1. alpha-lead monoxide: r2SCAN+rVV10 net magnetic moment μ 0.00 Bohr magnetons per atom